Relaxed structures from a DFT study of interstitial O at the coincidence interface of Si-terminated NiSi2(111) with O-terminated α-quartz SiO2(0001)

They can include metastable forms and reference structures, such as a clean host or a free molecule. Learned potentials proposed many of the starting structures, and made any amorphous part.

A periodic cell (Ni37O49Si94), relaxed in r2SCAN with the first 33 atoms held:
180
Lattice="9.52 3.2978 0 -7.616 6.5957 0 -0.1953 -0.3357 27.5296" pbc="T T T"
Si -4.753 6.442 22.61
Si -0.022 7.899 22.603
Si -1.244 3.285 22.786
Si 3.394 4.51 22.949
O 3.27 1.289 23.214
O 0.032 6.485 23.381
O -1.68 4.636 23.582
O -0.311 2.35 23.738
O 7.643 2.522 23.679
O -5.038 5.407 23.823
O 2.839 5.8 23.769
O 3.867 3.497 24.172
Si -0.934 5.776 24.534
Si 3.783 1.877 24.675
Si 0.15 2.378 25.323
Si 2.154 5.787 25.291
Si 0.15 8.963 25.319
Si -5.512 5.615 25.396
Si 5.957 5.669 25.535
Ni -1.815 7.686 25.906
Ni 2.075 1.288 26.141
Ni 4.016 4.518 26.146
Ni 0.282 4.607 26.116
Ni 2.062 7.893 26.2
Ni -1.741 1.216 26.251
Ni -3.65 4.499 26.314
Si 5.871 3.309 26.742
Si 0.188 0.184 26.756
Si 2.116 3.443 26.841
Si -1.652 3.479 26.819
Si -3.659 6.703 26.821
Si 3.953 6.721 26.774
Si 0.157 6.785 26.802
Si -1.551 8.143 0.719
Si 4.196 4.83 0.843
Si 0.422 4.899 0.844
Si -1.511 1.595 0.924
Si 2.296 1.602 0.857
Si 2.285 8.195 0.894
Si -3.374 4.916 0.961
Ni 6.102 3.742 1.631
Ni 4.211 7.052 1.63
Ni 0.395 0.504 1.696
Ni -1.467 3.792 1.711
Ni 2.303 3.79 1.718
Ni -3.422 7.105 1.704
Ni 0.364 7.102 1.669
Si 0.414 2.689 2.442
Si 4.201 2.686 2.421
Si -5.324 5.976 2.399
Si -1.509 6.002 2.425
Si 2.28 6 2.386
Si 6.123 5.967 2.381
Si 0.391 9.288 2.401
Si 6.096 3.792 3.947
Si 0.39 0.502 4.004
Si -1.489 3.807 4.004
Si 2.304 3.794 4.002
Si -3.417 7.09 3.992
Si 0.385 7.109 3.97
Si 4.199 7.088 3.955
Ni -5.321 5.971 4.743
Ni 2.285 6.016 4.72
Ni 6.11 6.002 4.708
Ni 0.378 9.307 4.737
Ni 0.408 2.698 4.781
Ni 4.207 2.688 4.752
Ni -1.506 6.003 4.76
Si 4.197 4.911 5.441
Si -1.532 1.618 5.512
Si 2.308 1.558 5.527
Si -3.414 4.892 5.526
Si 0.416 4.918 5.527
Si -1.507 8.195 5.525
Si 2.288 8.199 5.511
Si 4.199 2.649 7.069
Si 0.401 2.702 7.097
Si 7.976 2.729 7.069
Si -1.476 6.026 7.09
Si 2.371 6.072 7.127
Si 6.025 6.064 7.117
Si -5.318 5.884 7.172
Ni 4.192 4.819 7.671
Ni -1.539 1.632 7.792
Ni 2.299 1.555 7.815
Ni 0.429 4.923 7.815
Ni -3.324 4.953 7.81
Ni -1.507 8.201 7.843
Ni 2.204 8.254 7.778
Si 2.321 3.783 8.54
Si 0.369 0.509 8.569
Si -1.493 3.814 8.553
Si 6.079 3.814 8.556
Si -3.396 7.098 8.634
Si 0.399 7.126 8.619
Ni 4.188 7.124 8.838
Si 4.191 5.104 9.908
Si -1.498 1.562 10.127
Si 2.367 1.615 10.175
Si -3.546 4.806 10.195
Si 0.369 4.958 10.161
Si 2.472 8.173 10.156
Si -1.498 8.242 10.258
Ni 0.455 0.517 10.817
Ni -1.51 3.78 10.788
Ni 2.273 3.858 10.783
Ni 6.056 3.857 10.794
Ni -3.369 7.062 10.903
Ni 0.453 7.204 10.882
Ni 4.233 7.187 11.515
Si 0.438 2.712 11.562
Si 2.226 6.038 11.564
Si 4.129 2.631 11.71
Si -3.302 2.692 11.73
Si 7.982 2.839 11.7
Si -1.411 6.009 11.654
Si -5.305 6.109 11.706
Ni 4.179 4.876 12.069
Si -1.342 3.048 13.109
Si 8.095 4.015 13.802
Si -0.943 5.27 13.886
Si 4.045 6.432 13.854
Si 3.638 3.077 13.973
O 3.849 4.738 14.148
O -0.154 -0.028 14.525
O 2.121 2.915 14.557
O 0.508 5.067 14.646
O 2.882 7.359 14.556
O -1.789 6.304 14.796
O 5.393 6.582 14.776
O 4.604 2.132 14.883
O 6.876 4.235 14.905
Si 2.181 8.568 15.407
Si 1.311 3.946 15.526
Si 6.114 5.447 15.71
Si -2.593 7.382 15.689
O 0.815 8.029 16.081
O -3.886 6.589 16.21
O 0.289 3.01 16.37
O -2.327 3.032 16.518
O 2.336 4.727 16.515
O -6.351 5.785 16.564
O 5.041 4.735 16.681
O -1.671 7.857 16.922
Si -4.966 6.132 17.305
Si -0.975 3.219 17.369
Si -0.154 8.182 17.365
Si 3.64 4.621 17.48
O -0.831 4.717 17.944
O 7.515 3.065 18.014
O -4.491 4.798 18.105
O 3.584 3.183 18.203
O 2.426 0.763 18.326
O 3.612 5.842 18.527
O 0.303 7.085 18.457
O -1.019 2.151 18.569
Si -0.296 5.729 19.09
Si 3.005 2.016 19.16
Si 7.898 4.091 19.206
Si 4.284 7.149 19.198
O 3.096 8.006 19.846
O 0.916 5.074 19.941
O 1.748 2.576 19.999
O -1.593 6.092 19.968
O -0.455 0.18 20.107
O 4.24 1.53 20.08
O 6.591 4.393 20.124
O -4.162 3.391 20.312
Si 1.121 3.769 20.884
Si -2.464 7.07 20.896
Si 2.316 8.965 20.867
Si 5.882 5.419 21.167
O -0.362 3.472 21.444
O -3.468 6.069 21.697
O 1.293 8.022 21.687
O -6.118 6.476 21.75
O -1.426 7.953 21.785
O 4.615 4.758 21.933
O 2.135 3.979 22.111
O -2.605 2.562 22.319

A periodic cell (Ni37O49Si94), relaxed in r2SCAN with the first 33 atoms held:
180
Lattice="9.52 3.2978 0 -7.616 6.5957 0 -0.1953 -0.3357 27.5296" pbc="T T T"
Si -4.753 6.442 22.61
Si -0.022 7.899 22.603
Si -1.244 3.285 22.786
Si 3.394 4.51 22.949
O 3.27 1.289 23.214
O 0.032 6.485 23.381
O -1.68 4.636 23.582
O -0.311 2.35 23.738
O 7.643 2.522 23.679
O -5.038 5.407 23.823
O 2.839 5.8 23.769
O 3.867 3.497 24.172
Si -0.934 5.776 24.534
Si 3.783 1.877 24.675
Si 0.15 2.378 25.323
Si 2.154 5.787 25.291
Si 0.15 8.963 25.319
Si -5.512 5.615 25.396
Si 5.957 5.669 25.535
Ni -1.815 7.686 25.906
Ni 2.075 1.288 26.141
Ni 4.016 4.518 26.146
Ni 0.282 4.607 26.116
Ni 2.062 7.893 26.2
Ni -1.741 1.216 26.251
Ni -3.65 4.499 26.314
Si 5.871 3.309 26.742
Si 0.188 0.184 26.756
Si 2.116 3.443 26.841
Si -1.652 3.479 26.819
Si -3.659 6.703 26.821
Si 3.953 6.721 26.774
Si 0.157 6.785 26.802
Si -1.579 8.149 0.72
Si 4.16 4.841 0.842
Si 0.384 4.91 0.843
Si -1.554 1.609 0.922
Si 2.261 1.614 0.856
Si 2.249 8.204 0.891
Si -3.418 4.928 0.961
Ni 6.062 3.752 1.626
Ni 4.169 7.062 1.629
Ni 0.351 0.516 1.683
Ni -1.515 3.808 1.71
Ni 2.258 3.805 1.714
Ni -3.466 7.118 1.706
Ni 0.326 7.112 1.67
Si 0.365 2.701 2.43
Si 4.156 2.703 2.414
Si -5.374 5.987 2.392
Si -1.555 6.017 2.423
Si 2.238 6.012 2.392
Si 6.076 5.976 2.381
Si 0.347 9.3 2.397
Si 6.028 3.811 3.94
Si 0.315 0.523 3.99
Si -1.571 3.83 4.002
Si 2.229 3.817 3.997
Si -3.489 7.117 3.992
Si 0.321 7.125 3.97
Si 4.128 7.106 3.953
Ni 4.131 2.723 4.74
Ni 7.926 2.729 4.728
Ni -5.402 5.996 4.732
Ni 2.22 6.033 4.729
Ni 6.03 6.014 4.709
Ni 0.32 2.718 4.762
Ni -1.582 6.031 4.759
Si -1.613 1.634 5.508
Si 2.225 1.592 5.497
Si -3.499 4.912 5.507
Si 0.339 4.937 5.508
Si 4.122 4.932 5.476
Si -1.59 8.229 5.517
Si 2.21 8.219 5.509
Si 0.285 2.731 7.075
Si 4.085 2.707 7.055
Si 7.871 2.76 7.06
Si -1.587 6.061 7.083
Si 2.285 6.095 7.137
Si 5.912 6.087 7.12
Si -5.437 5.912 7.159
Ni 4.097 4.852 7.731
Ni 2.182 1.606 7.771
Ni -1.653 1.66 7.792
Ni 0.329 4.949 7.786
Ni -3.451 4.977 7.779
Ni -1.63 8.259 7.826
Ni 2.092 8.274 7.778
Si 0.263 0.531 8.537
Si 2.21 3.828 8.544
Si -1.605 3.85 8.52
Si 5.968 3.863 8.598
Si -3.525 7.132 8.569
Si 0.279 7.149 8.573
Ni 4.046 7.137 8.894
Si -1.644 1.577 10.125
Si 2.187 1.643 10.103
Si 0.271 4.988 10.116
Si 4.037 5.126 10.06
Si -3.704 4.798 10.152
Si 2.297 8.119 10.218
Si -1.68 8.304 10.204
Ni 0.314 0.519 10.773
Ni -1.64 3.803 10.75
Ni 2.16 3.881 10.791
Ni -3.583 7.07 10.829
Ni 0.241 7.23 10.813
Ni 5.888 3.922 10.867
Si -1.675 6.023 11.415
Si 0.323 2.706 11.504
Ni 4.062 7.113 11.52
Si 3.994 2.65 11.565
Si -5.482 6.064 11.645
Si 7.873 2.867 11.68
Si 6.1 6.042 11.775
Si 1.883 5.909 11.928
Ni 3.929 4.827 12.467
Si -1.319 3.265 13.068
O 0.886 5.872 13.252
Si 8.154 4.114 13.732
Si 4.085 6.648 13.765
Si 3.619 3.115 13.9
Si -0.43 5.306 14.048
O -0.085 0.143 14.509
O -1.487 6.48 14.455
O 3.006 7.6 14.545
O 2.142 2.962 14.624
O 4.602 2.073 14.685
O 6.908 4.226 14.805
O 5.334 6.508 14.827
O 0.274 4.807 15.418
Si 2.319 8.783 15.422
Si -2.415 7.366 15.451
Si 6.198 5.411 15.671
Si 1.387 3.723 15.853
O -3.61 6.438 16.025
O 1.021 8.179 16.158
O -2.156 2.974 16.39
O -6.155 6.025 16.517
O 2.529 4.524 16.654
O 5.198 4.641 16.677
O -1.541 7.888 16.697
O 0.505 2.695 16.755
Si -4.725 6.326 17.194
Si -0.086 8.165 17.328
Si -0.928 3.1 17.439
Si 3.846 4.704 17.564
O 2.803 1.145 17.97
O -0.829 4.603 18.003
O 7.45 2.981 18.102
O -4.36 5.123 18.228
O 3.783 6.152 18.244
O 0.295 6.99 18.361
O 3.856 3.512 18.639
O -1.235 2.119 18.662
Si -0.281 5.669 19.082
Si 3.148 2.161 19.177
Si 4.411 7.319 19.16
Si 7.828 4.011 19.281
O 1.771 2.547 19.945
O 0.954 5.051 19.937
O 3.17 8.017 19.896
O -1.551 6.072 19.986
O -0.435 0.158 20.098
O 4.235 1.466 20.126
O -4.075 3.369 20.22
O 6.554 4.268 20.248
Si 1.144 3.731 20.867
Si -2.446 7.023 20.918
Si 2.332 8.961 20.885
Si 5.881 5.422 21.166
O -0.338 3.451 21.446
O -3.464 6.03 21.715
O 1.295 8.015 21.685
O -6.127 6.5 21.771
O -1.429 7.935 21.799
O 4.591 4.836 21.938
O 2.163 3.936 22.095
O -2.609 2.585 22.313

A slab (Ni37O49Si94), relaxed in r2SCAN with the first 33 atoms held:
180
Lattice="9.52 3.2978 0 -7.616 6.5957 0 0 0 39.83" pbc="T T F"
Si -4.753 6.442 14.971
Si -0.022 7.899 14.964
Si -1.244 3.285 15.147
Si 3.394 4.51 15.31
O 3.27 1.289 15.575
O 0.032 6.485 15.743
O -1.68 4.636 15.944
O 0.027 9.118 16.041
O -0.311 2.35 16.1
O 2.839 5.8 16.13
O -5.038 5.407 16.185
O 3.867 3.497 16.533
Si -0.934 5.776 16.896
Si 3.783 1.877 17.036
Si 0.15 2.378 17.685
Si 2.154 5.787 17.652
Si 0.15 8.963 17.681
Si -5.512 5.615 17.757
Si 5.957 5.669 17.897
Ni -1.815 7.686 18.267
Ni 2.075 1.288 18.502
Ni 4.016 4.518 18.508
Ni 0.282 4.607 18.478
Ni 7.779 4.514 18.612
Ni 2.062 7.893 18.561
Ni -3.65 4.499 18.675
Si 0.188 0.184 19.118
Si 5.871 3.309 19.104
Si 3.953 6.721 19.136
Si 2.116 3.443 19.202
Si -1.652 3.479 19.181
Si -3.659 6.703 19.183
Si 0.157 6.785 19.164
O 6.504 5.01 6.5
O -1.656 6.461 6.521
O 3.003 8.059 6.523
O 1.877 3.205 6.594
O 7.27 3.972 7.473
O 2.552 2.157 7.621
O 3.388 6.953 7.633
O -1.049 5.495 7.662
Si 6.282 5.103 8.098
Si -2.121 6.655 8.059
Si 2.556 8.285 8.062
Si 1.559 3.32 8.176
O -3.594 6.275 8.533
O 1.029 8.224 8.507
O 0.14 2.888 8.773
O 4.912 4.625 8.766
O -2.546 2.989 8.957
O -6.208 6.035 9.014
O -1.569 7.862 8.973
O 2.232 4.481 9.078
Si -0.124 8.194 9.629
Si -1.129 3.172 9.731
Si -4.749 6.305 9.654
Si 3.674 4.712 9.792
O -0.963 4.661 10.332
O 2.786 1.159 10.359
O 7.363 3.018 10.396
O 3.718 6.165 10.494
O -4.417 5.137 10.733
O 0.253 7.019 10.678
O 3.826 3.553 10.915
O -1.153 2.11 10.951
Si -0.329 5.699 11.401
Si 3.158 2.211 11.524
Si 4.39 7.215 11.524
Si 7.905 3.995 11.572
O 0.896 5.057 12.249
O 1.781 2.587 12.3
O 9.206 3.342 12.252
O -1.571 6.127 12.332
O 3.19 7.813 12.402
O 4.252 1.547 12.493
O 5.469 6.491 12.484
O 6.721 4.209 12.668
Si 1.13 3.763 13.207
Si 2.362 8.912 13.216
Si -2.46 7.066 13.275
Si 5.927 5.338 13.522
O -0.34 3.455 13.808
O 1.261 8.059 14.027
O -3.474 6.052 14.055
O -6.125 6.487 14.112
O -1.446 7.94 14.193
O 4.628 4.769 14.309
O 2.152 3.992 14.434
O -2.619 2.598 14.681
Si -1.745 7.788 20.62
Si 0.227 4.542 20.741
Si 4.002 4.476 20.738
Si 2.105 1.248 20.753
Si 7.816 4.535 20.819
Si 2.093 7.835 20.788
Si -3.571 4.55 20.856
Ni 5.907 3.387 21.526
Ni 4.013 6.691 21.528
Ni 0.203 0.145 21.587
Ni -1.667 3.432 21.602
Ni 2.108 3.437 21.615
Ni -3.62 6.738 21.598
Ni 0.174 6.745 21.565
Si 0.216 2.331 22.328
Si 4.005 2.324 22.302
Si -5.52 5.61 22.295
Si -1.701 5.641 22.312
Si 2.085 5.641 22.292
Si 5.925 5.608 22.279
Si 0.197 8.931 22.292
Si 5.897 3.424 23.846
Si 0.197 0.138 23.9
Si -1.689 3.437 23.899
Si 2.11 3.428 23.904
Si -3.611 6.705 23.888
Si 0.197 6.745 23.872
Si 4.001 6.711 23.857
Ni 4.012 2.302 24.63
Ni -5.517 5.589 24.642
Ni -1.69 5.632 24.645
Ni 2.09 5.647 24.642
Ni 5.909 5.628 24.613
Ni 0.184 8.95 24.627
Ni 0.208 2.338 24.666
Si 4.001 4.525 25.348
Si 2.1 1.186 25.399
Si -3.597 4.522 25.416
Si 0.22 4.543 25.445
Si 7.795 4.556 25.419
Si -1.696 7.822 25.411
Si 2.082 7.833 25.42
Si 3.995 2.242 26.952
Si 0.193 2.33 26.99
Si -1.644 5.636 26.978
Si 5.809 5.683 27.037
Si 0.167 8.966 26.964
Si -5.514 5.471 27.069
Si 2.19 5.687 27.065
Ni 3.997 4.385 27.586
Ni 2.072 1.155 27.673
Ni -3.483 4.575 27.696
Ni 7.793 4.577 27.706
Ni -1.685 7.819 27.72
Ni 1.98 7.885 27.698
Ni 0.234 4.532 27.752
Si 2.109 3.373 28.442
Si 5.899 3.435 28.446
Si 0.165 0.128 28.514
Si -3.608 6.726 28.476
Si -1.68 3.441 28.562
Si 0.198 6.72 28.567
Ni 3.998 6.703 28.587
Si 3.949 4.667 29.846
Si 2.091 1.196 30.022
Si -3.78 4.436 30.024
Si 7.826 4.486 30.046
Si 2.23 7.743 30.039
Si 0.179 4.536 30.141
Si -1.704 7.823 30.099
Ni 2.094 3.413 30.674
Ni 5.857 3.439 30.677
Ni -3.633 6.679 30.724
Ni 0.225 0.097 30.794
Ni 0.21 6.75 30.846
Ni -1.729 3.399 30.881
Ni 3.922 6.606 31.104
Si 3.918 2.176 31.558
Si 5.921 5.595 31.591
Si -1.711 5.693 31.561
Si 0.17 8.955 31.619
Si -5.501 5.625 31.658
Si 0.292 2.249 31.751
Si 1.94 5.522 31.822
Ni 4.061 4.296 32.163
Si 2.015 3.494 33.145
Si 6.279 3.618 33.129
Si -1.63 2.194 33.192
O -2.018 5.533 33.211
Si -2.849 4.105 33.313
Si 4.285 7.219 33.371

A slab (Ni37O49Si94), relaxed in r2SCAN with the first 33 atoms held:
180
Lattice="9.52 3.2978 0 -7.616 6.5957 0 0 0 39.83" pbc="T T F"
Si -4.753 6.442 14.971
Si -0.022 7.899 14.964
Si -1.244 3.285 15.147
Si 3.394 4.51 15.31
O 3.27 1.289 15.575
O 0.032 6.485 15.743
O -1.68 4.636 15.944
O 0.027 9.118 16.041
O -0.311 2.35 16.1
O 2.839 5.8 16.13
O -5.038 5.407 16.185
O 3.867 3.497 16.533
Si -0.934 5.776 16.896
Si 3.783 1.877 17.036
Si 0.15 2.378 17.685
Si 2.154 5.787 17.652
Si 0.15 8.963 17.681
Si -5.512 5.615 17.757
Si 5.957 5.669 17.897
Ni -1.815 7.686 18.267
Ni 2.075 1.288 18.502
Ni 4.016 4.518 18.508
Ni 0.282 4.607 18.478
Ni 7.779 4.514 18.612
Ni 2.062 7.893 18.561
Ni -3.65 4.499 18.675
Si 0.188 0.184 19.118
Si 5.871 3.309 19.104
Si 3.953 6.721 19.136
Si 2.116 3.443 19.202
Si -1.652 3.479 19.181
Si -3.659 6.703 19.183
Si 0.157 6.785 19.164
O 6.501 5.009 6.493
O -1.652 6.479 6.515
O 3.001 8.055 6.518
O 1.884 3.211 6.59
O 7.271 3.976 7.468
O 2.555 2.162 7.618
O 3.388 6.952 7.629
O -1.047 5.508 7.652
Si 6.284 5.107 8.092
Si -2.118 6.666 8.054
Si 2.558 8.285 8.056
Si 1.563 3.327 8.171
O -3.591 6.287 8.526
O 1.032 8.226 8.507
O 0.141 2.899 8.764
O 4.917 4.628 8.766
O -2.544 2.998 8.944
O -6.204 6.038 9.004
O -1.566 7.869 8.974
O 2.237 4.486 9.074
Si -4.746 6.308 9.646
Si -0.12 8.198 9.629
Si -1.128 3.181 9.72
Si 3.679 4.713 9.791
O -0.963 4.67 10.323
O 2.783 1.158 10.359
O 7.371 3.022 10.396
O 3.723 6.162 10.498
O -4.411 5.136 10.719
O 0.255 7.023 10.679
O -1.154 2.12 10.94
O 3.827 3.55 10.91
Si -0.329 5.702 11.399
Si 3.158 2.211 11.522
Si 4.382 7.228 11.519
Si 7.896 4.011 11.569
O 0.895 5.056 12.245
O 1.782 2.587 12.3
O 9.185 3.373 12.282
O -1.57 6.127 12.331
O 3.167 7.844 12.361
O 4.252 1.546 12.491
O 5.447 6.522 12.507
O 6.697 4.233 12.645
Si 1.13 3.764 13.206
Si 2.353 8.925 13.214
Si -2.459 7.067 13.274
Si 5.918 5.353 13.522
O -0.34 3.455 13.808
O 1.264 8.057 14.029
O -3.473 6.054 14.056
O -6.123 6.484 14.111
O -1.444 7.941 14.191
O 4.627 4.771 14.311
O 2.152 3.994 14.432
O -2.618 2.598 14.678
Si -1.746 7.786 20.621
Si 0.224 4.541 20.74
Si 4 4.476 20.738
Si 2.106 1.246 20.753
Si 7.814 4.532 20.818
Si 2.092 7.834 20.788
Si -3.574 4.547 20.858
Ni 5.905 3.386 21.523
Ni 4.01 6.691 21.535
Ni 0.203 0.145 21.584
Ni -1.67 3.428 21.602
Ni 2.105 3.437 21.61
Ni -3.618 6.736 21.603
Ni 0.172 6.743 21.565
Si 0.216 2.33 22.327
Si 4.001 2.325 22.299
Si -5.522 5.612 22.297
Si -1.7 5.636 22.313
Si 2.082 5.638 22.294
Si 5.922 5.606 22.279
Si 0.196 8.93 22.287
Si 5.894 3.421 23.843
Si 0.199 0.139 23.896
Si -1.69 3.432 23.899
Si 2.107 3.431 23.899
Si -3.608 6.704 23.894
Si 0.199 6.743 23.871
Si 3.998 6.713 23.864
Ni 4.004 2.304 24.625
Ni -5.516 5.597 24.649
Ni -1.683 5.625 24.649
Ni 2.088 5.645 24.648
Ni 5.904 5.622 24.613
Ni 0.186 8.952 24.618
Ni 0.209 2.338 24.665
Si 2.098 1.192 25.413
Si -3.599 4.517 25.408
Si 3.995 4.522 25.355
Si 7.797 4.556 25.415
Si -1.699 7.825 25.391
Si 2.082 7.833 25.412
Si 0.225 4.537 25.458
Si 3.982 2.25 26.946
Si 0.198 2.333 26.99
Si -1.642 5.628 26.978
Si 5.804 5.678 27.034
Si 0.171 8.969 26.95
Si -5.519 5.478 27.076
Si 2.189 5.682 27.07
Ni 3.992 4.384 27.599
Ni 2.071 1.174 27.699
Ni -3.492 4.568 27.683
Ni 7.798 4.579 27.702
Ni -1.692 7.827 27.683
Ni 1.981 7.884 27.687
Ni 0.241 4.521 27.779
Si 5.908 3.439 28.431
Si 0.164 0.125 28.505
Si 2.117 3.383 28.509
Si -3.604 6.724 28.457
Si 0.195 6.724 28.53
Si -1.688 3.439 28.556
Ni 3.986 6.701 28.622
Si 3.972 4.651 29.868
Si 2.094 1.202 30.048
Si -3.799 4.415 30.003
Si 7.848 4.483 30.044
Si 2.218 7.735 30.039
Si -1.707 7.836 30.025
Si 0.172 4.534 30.16
Ni 5.885 3.457 30.662
Ni -3.631 6.672 30.708
Ni 2.105 3.435 30.799
Ni -7.378 6.672 30.783
Ni 0.165 6.767 30.795
Ni -1.743 3.376 30.872
Ni 3.883 6.58 31.144
Si 4.021 2.19 31.425
Si -1.736 5.68 31.541
Si 0.177 8.951 31.598
Si 0.278 2.221 31.706
Si -5.495 5.614 31.664
Si 5.899 5.636 31.677
Si 1.881 5.629 31.801
Ni 4.082 4.237 32.215
Si 6.313 3.599 33.138
Si -2.644 4.233 33.149
Si -1.591 2.208 33.174
Si 2.026 3.528 33.31
O 1.396 5.109 33.319
Si 4.449 7.192 33.36

A slab (Ni37O49Si94), relaxed in r2SCAN with the first 33 atoms held:
180
Lattice="9.52 3.2978 0 -7.616 6.5957 0 0 0 39.83" pbc="T T F"
Si -4.753 6.442 14.971
Si -0.022 7.899 14.964
Si -1.244 3.285 15.147
Si 3.394 4.51 15.31
O 3.27 1.289 15.575
O 0.032 6.485 15.743
O -1.68 4.636 15.944
O 0.027 9.118 16.041
O -0.311 2.35 16.1
O 2.839 5.8 16.13
O -5.038 5.407 16.185
O 3.867 3.497 16.533
Si -0.934 5.776 16.896
Si 3.783 1.877 17.036
Si 0.15 2.378 17.685
Si 2.154 5.787 17.652
Si 0.15 8.963 17.681
Si -5.512 5.615 17.757
Si 5.957 5.669 17.897
Ni -1.815 7.686 18.267
Ni 2.075 1.288 18.502
Ni 4.016 4.518 18.508
Ni 0.282 4.607 18.478
Ni 7.779 4.514 18.612
Ni 2.062 7.893 18.561
Ni -3.65 4.499 18.675
Si 0.188 0.184 19.118
Si 5.871 3.309 19.104
Si 3.953 6.721 19.136
Si 2.116 3.443 19.202
Si -1.652 3.479 19.181
Si -3.659 6.703 19.183
Si 0.157 6.785 19.164
O 6.503 5.005 6.492
O -1.653 6.482 6.514
O 3.004 8.059 6.518
O 1.886 3.209 6.589
O 7.275 3.974 7.468
O 2.559 2.162 7.617
O -1.047 5.509 7.649
O 3.39 6.954 7.629
Si 6.288 5.107 8.091
Si -2.117 6.667 8.053
Si 2.559 8.287 8.057
Si 1.567 3.326 8.171
O -3.59 6.288 8.525
O 1.033 8.228 8.505
O 0.147 2.898 8.766
O 4.923 4.628 8.768
O -2.539 3 8.939
O -6.204 6.039 9.007
O -1.565 7.87 8.974
O 2.242 4.487 9.072
Si -4.745 6.311 9.647
Si -0.118 8.2 9.628
Si -1.125 3.183 9.72
Si 3.682 4.714 9.791
O -0.959 4.672 10.321
O 2.785 1.161 10.357
O 7.373 3.025 10.394
O 3.726 6.165 10.496
O -4.409 5.139 10.721
O 0.257 7.026 10.679
O -1.155 2.123 10.941
O 3.828 3.553 10.912
Si -0.329 5.705 11.398
Si 3.157 2.214 11.522
Si 4.382 7.231 11.518
Si 7.895 4.014 11.569
O 0.894 5.06 12.247
O 1.78 2.591 12.297
O 9.183 3.375 12.284
O -1.572 6.13 12.326
O 3.165 7.847 12.358
O 4.249 1.548 12.494
O 5.446 6.525 12.508
O 6.694 4.235 12.642
Si 1.129 3.766 13.205
Si 2.352 8.926 13.213
Si -2.46 7.068 13.274
Si 5.917 5.355 13.521
O -0.34 3.457 13.808
O 1.264 8.058 14.028
O -3.472 6.054 14.056
O -6.123 6.484 14.11
O -1.444 7.941 14.19
O 4.627 4.772 14.311
O 2.152 3.994 14.432
O -2.618 2.597 14.678
Si -1.746 7.787 20.62
Si 0.23 4.542 20.742
Si 4.002 4.475 20.738
Si 2.104 1.248 20.753
Si 7.818 4.533 20.818
Si 2.095 7.838 20.787
Si -3.572 4.548 20.857
Ni 5.909 3.386 21.523
Ni 4.011 6.69 21.528
Ni 0.203 0.147 21.593
Ni -1.665 3.432 21.597
Ni 2.11 3.436 21.62
Ni -3.623 6.736 21.597
Ni 0.176 6.748 21.561
Si 0.216 2.332 22.333
Si 4.008 2.321 22.303
Si -5.522 5.609 22.299
Si -1.698 5.642 22.306
Si 2.084 5.642 22.295
Si 5.926 5.609 22.271
Si 0.198 8.932 22.297
Si 5.899 3.425 23.843
Si 0.197 0.141 23.906
Si -1.685 3.441 23.894
Si 2.116 3.426 23.909
Si -3.614 6.7 23.888
Si 3.996 6.71 23.857
Si 0.199 6.751 23.87
Ni 4.022 2.292 24.633
Ni -1.685 5.636 24.631
Ni 2.085 5.646 24.648
Ni 5.91 5.634 24.598
Ni 0.183 8.957 24.634
Ni 0.208 2.345 24.673
Ni -5.523 5.583 24.651
Si 4.005 4.524 25.329
Si 2.103 1.186 25.394
Si -3.589 4.525 25.406
Si 7.791 4.564 25.421
Si -1.685 7.818 25.427
Si 2.073 7.831 25.436
Si 0.217 4.548 25.463
Si 4.012 2.228 26.955
Si 0.198 2.342 26.997
Si -1.63 5.642 26.966
Si 5.804 5.693 27.021
Si 0.166 8.982 26.971
Si -5.523 5.455 27.076
Si 2.195 5.689 27.07
Ni 4.007 4.371 27.557
Ni 2.078 1.152 27.663
Ni -3.466 4.587 27.68
Ni 7.785 4.602 27.71
Ni -1.654 7.808 27.747
Ni 1.955 7.886 27.724
Ni 0.226 4.544 27.781
Si 2.116 3.386 28.435
Si 5.899 3.435 28.446
Si 0.159 0.143 28.488
Si -3.596 6.733 28.465
Ni 4 6.701 28.513
Si -1.671 3.459 28.594
Si 0.22 6.703 28.668
Si 3.949 4.646 29.814
Si 2.123 1.205 29.989
Si -3.74 4.453 29.973
Si 7.823 4.504 30.041
Si 2.23 7.734 30.053
Si -1.626 7.792 30.124
Si 0.207 4.54 30.211
Ni 2.106 3.361 30.661
Ni 5.888 3.414 30.676
Ni -3.574 6.679 30.722
Ni 0.218 0.133 30.759
Ni -1.758 3.394 30.927
Ni 4.006 6.631 30.983
Ni 0.306 6.724 31.021
Si 3.95 2.188 31.495
Si -5.511 5.734 31.519
Si 5.923 5.576 31.631
Si -1.707 5.664 31.636
Si 0.198 8.972 31.629
Si 0.305 2.293 31.714
Ni 4.058 4.3 32.094
Si 2.248 5.929 32.485
Si 2.053 3.582 33.099
Si 6.282 3.604 33.14
Si 4.382 7.403 33.064
Si -1.609 2.178 33.181
Si -2.647 4.211 33.26
O 3.011 6.811 33.788
